DFT results

| compound | symmetry | system | functional | ionization energy [eV] |
|---|---|---|---|---|
| Cs2Li2HfO4 | Cmce | (001) surface | r2SCAN | 3.16 |
| Cs6MgTl6Ge6 | R-3 | (10-11) surface | r2SCAN | 2.56 |
| Cs₂Hf₆O₁₃ | C2/m, #12 | (100)-oriented surface | r2SCAN | 4.98 |
| MgVS₂ | P4/mmm, #123 | (110)-oriented surface | r²SCAN+rVV10 | 4.01 |
| Ga₄Al₂Sb₅As | P3m1, #156 | (112̄0)-oriented surface | r²SCAN+rVV10 | 5.01 |
| AgC₂N₃ (silver(I) dicyanamide) | P2₁/m, #11 | (101̄)-oriented surface | r²SCAN+rVV10 | 6.34 |
| LuBO₃ (lutetium orthoborate) | P6₃/m, #176 | (101̄1)-oriented surface | r2SCAN | 5.75 |
| Cs2TiTe3 | Cmcm | (201) surface | r²SCAN+rVV10 | 4.33 |